DFT results

We ran r²SCAN+rVV10 on a surface Mg atom (bonded to 5 O, and to F of the adsorbate; 1.1 Å below the adsorbate-free surface's top heavy atom; one of 3 alike) beside reacted HF (split into F (on Mg) and H2O (with OH from the slab, with no bond to the surface)) on hydroxylated MgO(111), with 13.1 bridging OH per nm² (coverage 1.09 per nm²) (remark: other products may be lower) and found that its shortest Mg-O bond distance is 2.00 Å, its largest bonded Mg–O distance is 2.08 Å and its bond length between surface Mg and adsorbate F is 2.03 Å.